formula & space group & case & functional & result & observed \\
\hline
Sc3Cu (100) surface & Pnma & 9.2 Å film & HSE06 & computed band gap Eg 0.00 eV & - \\
Be2HgZnS4 & Cm & - & PBEsol & computed largest Eg near the Fermi energy 1.716 eV; computed occupied-unoccupied gap 1.716 eV & - \\
zinc blende beryllium sulfide & - & - & DD-r²SCANH & computed largest Eg near the Fermi energy 4.775 eV; computed occupied-unoccupied gap 4.775 eV & band gap = 5.5 eV \\
MgScGaS4 & Imma & phosphorus-for-sulfur substitution (P_S) (next to 1 Ga, 1 Mg and 2 Sc), 1 in 16 & r²SCAN+rVV10 & net spin magnetic moment per cell 1 μ_B; highest spin moment of any atom 0.415 μ_B & - \\